Computed values

According to HSE06 + transition-state theory with a kT/h prefactor, an AsGaIn≡As• centre near the interface of Al2O3 on As-terminated In0.5Ga0.5As(001) (1.4 Å into the In0.5Ga0.5As from interface 2, the lower As-terminated (001) face of In0.5Ga0.5As against Al2O3, total charge 0, reaction: As• + NH3 → As-NH2 + H) (remark: one path at one site in one model; the bonds that change differ from those named; the released atom ends up bonded, not free; the products have a lower arrangement; not checked against measurements) has a log10 k_−1 (k_−1 in s⁻¹, reverse step, ZPE-corrected) at 125 °C of 7.3 and a log10 k_−1 (k_−1 in s⁻¹, reverse step, ZPE-corrected) at 400 °C of 9.8.

At the HISS + transition-state theory with a kT/h prefactor level, a regular O atom near the interface of amorphous SiO2 on amorphous InGaZnO4 (model 2) (2.1 Å into the amorphous InGaZnO4 from interface 2, total charge +1, reaction: O-H → H on another O, sought towards the channel's middle) (remark: one path at one site in one model; an end point may not be fully relaxed; not checked against measurements) shows a log10 k_−1 (k_−1 in s⁻¹, reverse step, ZPE-corrected) at 125 °C of -10.7 and a log10 k_−1 (k_−1 in s⁻¹, reverse step, ZPE-corrected) at 400 °C of -0.8.

At the HSE06 + transition-state theory with a kT/h prefactor level, three-coordinated Si defect (2 × N, 1 × O neighbors) near the interface of Si(001) with Si2N2O (3.4 Å into the amorphous Si2N2O from interface 2, total charge +1, reaction: Si-H + H on an anion → bare Si + H2) (remark: one path at one site in one model; the bonds that change differ from those named; not checked against measurements) shows a log10 k_−1 (k_−1 in s⁻¹, reverse step, ZPE-corrected) at 125 °C of 3.4 and a log10 k_−1 (k_−1 in s⁻¹, reverse step, ZPE-corrected) at 400 °C of 7.5.

According to r²SCAN + transition-state theory with a kT/h prefactor, V_O near the a-Al2O3/a-InGaZnO4 interface (2.4 Å into the amorphous InGaZnO4 from interface 1, total charge +1, reaction: H in the O vacancy → the vacancy + H on a nearby anion) (remark: one path at one site in one model; the products have a lower arrangement; not checked against measurements) has a log10 k_−1 (k_−1 in s⁻¹, reverse step, ZPE-corrected) at 125 °C of 3.3 and a log10 k_−1 (k_−1 in s⁻¹, reverse step, ZPE-corrected) at 400 °C of 7.5.